Calculated properties

triclinic Ba2Sr2SnS5 [P1], ordered, space group P1, 44% unlike pairs by HSE06 => computed band gap 2.36 eV
monoclinic KAgHgS2 [C2/m], biaxial ε∥ = -1.5%, (010) plane by HSE06 => largest Hg–ligand distance in the first coordination shell 2.543 Å, relative change in the (010) interplanar spacing 0.745 %
orthorhombic Cd6SSe2Te3 [Pmm2] by N12 => isotropic aggregate VS 1.674 km/s, Debye characteristic temperature from elastic data 178.6 K
rhombohedral Na2SrBe2F8 [R-3m] by HSE06 => a-axis length 5.298 Å, lattice parameter c 18.82 Å, mass per unit volume 3.307 g/cm³, ⟨dNN⟩ 1.742 Å, shortest bond length from Na to its first coordination sphere 2.343 Å, largest Na–ligand distance in the first coordination shell 2.722 Å
tetragonal Gd2BiO2 [I4/mmm], biaxial ε∥ = +1%, (001) plane by HSE06 => computed band gap 0.00 eV
monoclinic IrNi4CuAl4 [Cm], biaxial ε∥ = +3%, (100) plane by PBEsol => density of states N(E) averaged over approximately EF ± 0.2 eV 0.524 states/eV per atom, E_strain 15.33 meV per atom, mean in-plane normal stress in the tension-positive convention 5.548 GPa
orthorhombic Cs2AuBi [Cmcm] by HSE06 => computed band gap 1.53 eV
tetragonal RuCu3Ga5 [I-4m2], P = 10 GPa by PBEsol => atomic volume 14.3 Å³ per atom
BaSb3 [P21/c] by revPBE0 => strong-absorption edge at α = 10 × 10⁴ cm⁻¹ 1.870 eV, optical reflectance for 589 nm light 45.06 %, 589 nm refractive index 4.747, imaginary refractive index (589 nm) 1.240, 193 nm refractive index 1.085, imaginary refractive index (193 nm) 2.410
TlSe-type In0.5Ga0.5Se, [110] axis strained by +2.4%, remaining dimensions unchanged by PBEsol => E_strain 2.012 meV per atom, uniaxial stress (+ tensile, − compressive) 1.060 GPa
SrPb4Se4S [Immm], -3% biaxial strain in the (100) plane by HSE06 => a-axis length 4.451 Å, lattice constant b 5.955 Å, lattice parameter c 21.12 Å, mass per unit volume 7.500 g/cm³, ⟨dNN⟩ 2.979 Å, shortest bond length from Se to its first coordination sphere 2.979 Å
MnAs2Se2 [P-3m1] by HSE06 (remark: doubtful) => spin polarization P close to the Fermi level 33.16 %
trigonal CaRhO6Br [P312], biaxial ε∥ = -1.2%, (0001) plane by PBEsol => E_strain 3.423 meV per atom, mean in-plane normal stress in the tension-positive convention -3.587 GPa
tetragonal carbon disulphide [P4_2/mnm] by optPBE-vdW (remark: doubtful) => hole conductivity effective mass (directional harmonic mean) 1.028 m_0
rhombohedral Sc3AlO6 [R3] by SCAN (remark: doubtful) => hole conductivity effective mass (directional harmonic mean) 1.417 m_0
orthorhombic Ag2Te3 [Fdd2] by MACE-MPA-0 (machine-learned potential) => ΔHf -0.02 eV atom⁻¹
C12H8Br2AgN4 [P-1] by LDA (remark: doubtful: it includes the strain energy of another functional's geometry) => ΔHf 0.01 eV atom⁻¹
tetragonal Au2AsPO8 [P-4] by MACE-MPA-0 (machine-learned potential) => atomic volume 14.1 Å³ per atom
cubic La6InSe8 [Fm-3m] by PBEsol (remark: without LO-TO splitting) => top zone-centre optical mode 185 cm^-1
orthorhombic Al4GaNP4 [Imm2], under uniaxial strain of -1% in the [001] direction by GFN1-xTB (tight binding) => E_strain 0.389 meV per atom, uniaxial stress (+ tensile, − compressive) -0.633 GPa
rhombohedral ordered Cd0.6Hg0.4S0.2Te0.8 [R3m] by HSE06 => computed band gap 0.69 eV
trigonal AuAgNi6In4 [P3m1] by MACE-MPA-0 (machine-learned potential) => atomic volume 15.4 Å³ per atom
rhombohedral MoNi3Ag4 [R3m] by N12 => computed band gap 0.00 eV
HgZn4S2Se3 [R3m] by Stillinger-Weber (force field) (remark: without LO-TO splitting) => top zone-centre optical mode 450 cm^-1
cubic WGa12 [Im-3] by BEEF-vdW => computed band gap 0.00 eV
monoclinic TaNb2Ni2Al7 [Cm], under uniaxial strain of -3% in the [010] direction by HSE06 => computed band gap 0.00 eV
tetragonal antimony tritelluride [I4_1md] by LDA => density of states N(E) averaged over approximately EF ± 0.2 eV 0.201 states/eV per atom
tetragonal Nb4P5 [I4/m], biaxial ε∥ = +0.5%, (001) plane by GAM => density of states N(E) averaged over approximately EF ± 0.2 eV 0.485 states/eV per atom
tetragonal ZrIr2Au [P4/mmm] by PET-OMAD-S (machine-learned potential) => shear modulus (VRH average) 126.3 GPa, E_Hill 322.2 GPa, c11 378.1 GPa, c12 165.9 GPa, c13 173.7 GPa, c33 374.7 GPa
tetragonal In4Al2Sb3As3 [P-4m2], biaxial ε∥ = -1.2%, (001) plane by HSE06 => computed direct band gap 0.397 eV, median optical excitation energy 4.003 eV
NiAs-type scandium monotelluride [P6_3/mmc], sheared by +0.75% between the [1-100] and [11-20] axes by PBEsol (remark: doubtful) => mean Fermi velocity ⟨vF⟩ 3.150 10⁵ m/s
Y2STeH2 [P-3m1] by PBEsol => hole conductivity effective mass (directional harmonic mean) 0.359 m_0